DFT results

compound	system	theory	remark	result
atomic C overlayer on the Ni-Si co-terminated (111) face of NiSi	1.16 nm² cell	r2SCAN+rVV10//rev-vdW-DF2	not checked against measurements; lies above a mixture of thinner and denser layers in rev-vdW-DF2	mean formation energy per adsorbate (3.5 per nm², against CH4(g) and H2(g)) 2.16 eV
rutile O2Ti	substitutional Fe on the Ti site (Fe_{Ti}), charge +2, spin 2, about Cs symmetry, nucleus: O with 3 Ti at 1.94 to 1.98 Å, 4.14 Å from the atom with the most spin, mean of 2 alike	HSE	-	net p spin on the atom (in its PAW sphere) 0.015 electrons
gas-phase dissociative ionization e⁻ + Hf(tBu)(OMe)3 → Hf(OMe)3 + tBu⁺ + 2 e⁻	-	r2SCAN-D4//ωB97X-D3(BJ)	not checked against measurements	thermochemical threshold energy at 0 K 9.39 eV
amorphous SiO2 with 4.1 OH per nm²	reaction [C4H10O3P]* + Ru(dmbd)(CO)3 → [C4H10O3P]Ru(dmbd)(CO)2* + CO (Ru(dmbd)(CO)3 = tricarbonyl(2,3-dimethylbutadiene)ruthenium) at a full inhibitor layer of butylphosphonic acid (bound by BuPO3H2 + OH* → PC4H10O3* + H2O; 3.4 per nm²), 1.45 nm² cell	optB88-vdW//r2SCAN+rVV10	not checked against measurements; an unconfirmed saddle; one patch of a glass that a learned potential made; the slab has a lower form	transition-state energy (relative to the separated reactants) 0.48 eV; activation barrier (from the adsorbed state) 1.48 eV
amorphous HfO2 with 6.7 OH per nm²	reaction O-H* + HfCp2Me2 → O-Hf(C5H5)2Me* + CH4 (HfCp2Me2 = bis(cyclopentadienyl)dimethylhafnium) at a full inhibitor layer of trimethoxy(propyl)silane (bound by Si(nPr)(OMe)3 + H* → SiC5H13O2* + CH4O; 2.5 per nm²), less one molecule per cell,, 1.19 nm² cell, gas at 10 Pa	transition-state theory on r2SCAN+rVV10	not checked against measurements; one patch of a glass that a learned potential made; with estimated vibrations	Arrhenius activation energy of the reaction from the adsorbed state (250 °C) 1.37 eV; log10 of the prefactor of the reaction from the adsorbed state in s⁻¹ (250 °C) 11.5; log10 of the rate constant of the reaction from the adsorbed state in s⁻¹ (250 °C) -1.7; log10 of the reverse rate constant in s⁻¹ (250 °C) -8.6; log10 of the reaction probability per collision (250 °C) -10.6
a C dangling bond (backed by three Si) near the interface of SiO2 on the polar faces of 4H-SiC (model 4)	1.0 Å into the 4H-SiC from interface 2, the C face, (000-1), of 4H-SiC against SiO2	HISS	one site in one model; the same calculation in HSE06 failed its lab check	transition level above valence band of 4H-SiC (0/-1) 2.10 eV
Si(nPr)Cl3 adsorbed on hydroxylated monoclinic ZrO2(-111), with 4.5 bridging OH per nm²	coverage 0.75 per nm², intact	r2SCAN+rVV10	partly dissociated, with a bond stretched by over 18%; at best metastable, as a reacted form is lower in r2SCAN+rVV10; a bond of the surface opens	deformation energy of the surface 2.54 eV; deformation energy of the adsorbate 4.32 eV; interaction energy of the deformed adsorbate and surface -8.90 eV; nonlocal dispersion term of the adsorption energy -0.62 eV
gas-phase dissociative ionization e⁻ + ZnEt2 → ZnEt + C2H5⁺ + 2 e⁻	-	ωB97M-V//ωB97X-D3(BJ)	not checked against measurements	thermochemical threshold energy at 0 K 10.80 eV
an isolated pair of neutral In and Cs atoms	lowest electronic state found	scalar-relativistic r2SCAN	-	highest occupied orbital energy (2.4 Å apart) -2.77 eV; highest occupied orbital energy (2.6 Å apart) -2.65 eV; highest occupied orbital energy (2.8 Å apart) -2.54 eV; highest occupied orbital energy (3 Å apart) -2.44 eV
CNH(ads) → CN(ads) + H(ads) on the Ru(0001) surface	-	RPBE//rev-vdW-DF2	not checked against measurements	reaction energy (each species adsorbed separately) -0.16 eV
reactant complex of the gas-phase oxidative addition Rh(C2H4)Cp + H2O → RhH(C2H4)Cp(OH)	singlet	ωB97X-D3(BJ)	-	O-H distance (bond that the reaction breaks) 0.97 Å; O-H Mayer bond order (bond that the reaction breaks) 0.96; Rh-O distance (bond that the reaction forms) 2.22 Å; Rh-O Mayer bond order (bond that the reaction forms) 0.28; Rh-H distance (bond that the reaction forms) 2.65 Å; Rh-H Mayer bond order (bond that the reaction forms) 0.00
gas-phase dissociative ionization e⁻ + BH(NMe2)2 → B(NMe2)2⁺ + H + 2 e⁻	-	r2SCAN-D4//ωB97X-D3(BJ)	not checked against measurements	thermochemical threshold energy at 0 K 9.36 eV
first transition state in the aqueous cleavage of the Si-C bond of Si(OH)3-C2H5 (a cluster model of a low-k film, as made or after a plasma) by HF	3 further explicit waters, etchant at 1 mol/L, associative path; at this point: Si-F forms and H transfer	ωB97M-V/SMD//B3LYP-D4	-	Si-C Wiberg bond order (bond to the leaving group) 0.78; intrinsic atomic orbital charge on the central Si 1.81 e; intrinsic atomic orbital charge on the leaving C -0.72 e; Si-F Wiberg bond order (forming bond) 0.20
aqueous Si–N cleavage of the Si(NHSiH3)2(NH2)-NHSiH3 cluster model of SiN_x with water as the reactant and H3PO4 as the promoter	3 further explicit waters, etchant at 1 mol/L, associative path	LC-ωPBE-D3(BJ)/SMD//B3LYP-D4	this method missed its lab check	Gibbs energy of the reactant complex relative to the separated reactants (25 °C) -4.2 kJ/mol; Gibbs energy of the first transition state relative to the separated reactants (Si-O forms, 25 °C) 30.9 kJ/mol; Gibbs energy of the first intermediate relative to the separated reactants (adduct, 25 °C) 12.6 kJ/mol; Gibbs energy of the second transition state relative to the separated reactants (2 H transfers, 25 °C) 18.8 kJ/mol; Gibbs energy of the second intermediate relative to the separated reactants (adduct, 25 °C) -16.1 kJ/mol; Gibbs energy of the third transition state relative to the separated reactants (Si-N breaks, 25 °C) -7.8 kJ/mol
3R-InSe	substitutional S on the Se site (S_{Se}), on the 3a site with 3 In neighbours at a mean 2.65 Å	r2SCAN+rVV10 with HSE06 band edges	-	only stable charge 0.00 e
beta-Ga2O3	substitutional Al on the Ga site next to the O self-interstitial (Al_{Ga}–O_{i}), charge +1, spin 1/2, on the Ga site with 6 O at a mean 2.00 Å, about C1 symmetry, nucleus: O with 3 Ga at 1.84 to 1.94 Å, 2.61 Å from the atom with the most spin	HSE	-	net p spin on the atom (in its PAW sphere) 0.017 electrons